[DFT (PBE)] LaYSc2O6 (P4/mmm): ΔEf = -3.21 eV atom⁻¹
[DFT-LDA] Zr2GeSiO8 (C2/m): ΔEf = -3.08 eV atom⁻¹
[DFT (PBE)] Na2CoSnO4 (C2/m): ΔEf = -1.44 eV atom⁻¹
[DFT (PBE)] Sr2LaNbO6 (Amm2): ΔEf = -3.05 eV atom⁻¹
[PBE+U] Li5FeSi2O8 (C2): ΔEf = -2.65 eV atom⁻¹
[DFT (PBE)] Ta2Nb4C3 (C2/m), ordered C2/m structure with 39% unlike-atom pairs (remark: doubtful: it includes the strain energy of another functional's geometry): ΔEf = -0.58 eV atom⁻¹
[DFT (PBEsol)] Ga6Al2SbAs7 (P3m1): ΔEf = -0.29 eV atom⁻¹
[PBE+U] Mn2Cr3O8 (P63mc): ΔEf = -2.11 eV atom⁻¹
[r2SCAN meta-GGA] In3Au2AlSb6 (C222): ΔEf = -0.06 eV atom⁻¹
[DFT-LDA] Al4PAs3 (Amm2): ΔEf = -0.52 eV atom⁻¹
[DFT (PBE)] Ga2BP3 (Cc) (remark: doubtful: it includes the strain energy of another functional's geometry): ΔEf = -0.29 eV atom⁻¹
[optB86b-vdW] Bi5SbTe6 (P3m1) (remark: doubtful: it includes the strain energy of another functional's geometry): ΔEf = -0.17 eV atom⁻¹
[DFT (PBE)] RuNiGe4 (R-3m) (remark: doubtful: it includes the strain energy of another functional's geometry): ΔEf = -0.08 eV atom⁻¹
[DFT-LDA] MoFe2Al (I4/mmm) (remark: doubtful: it includes the strain energy of another functional's geometry): ΔEf = -0.28 eV atom⁻¹
[DFT (PBE)] Pb2SbNbTe6 (P-3m1) (remark: doubtful: it includes the strain energy of another functional's geometry): ΔEf = 0.00 eV atom⁻¹
[DFT-LDA] AuCuSn2 (P-3m1): ΔEf = -0.17 eV atom⁻¹
[AM05] Ru2MoGe2Si4 (Cm) (remark: doubtful: it includes the strain energy of another functional's geometry): ΔEf = -0.39 eV atom⁻¹
[optB86b-vdW] rock salt ZrN (remark: doubtful: it includes the strain energy of another functional's geometry): ΔEf = -1.99 eV atom⁻¹ [expt.: formation enthalpy = -87 kcal/mol (298 K)]
[PET-OMat-S (machine-learned potential)] ZrTa2Si6 (C222): ΔEf = -0.48 eV atom⁻¹
[DFT-LDA] Pb2ScNbO6 (P4/mmm) (remark: doubtful: it includes the strain energy of another functional's geometry): ΔEf = -2.59 eV atom⁻¹
[r2SCAN meta-GGA] TiRuP (P-62m) (remark: doubtful: it includes the strain energy of another functional's geometry): ΔEf = -1.09 eV atom⁻¹
[rSCAN] Sn4S4SeTe3 (R3m) (remark: doubtful: it includes the strain energy of another functional's geometry): ΔEf = -0.32 eV atom⁻¹
[DFT (PBE)] Ga5AlP6 (Pm): ΔEf = -0.46 eV atom⁻¹
[DFT (PBEsol)] LaTiCoAu (Amm2): ΔEf = -0.16 eV atom⁻¹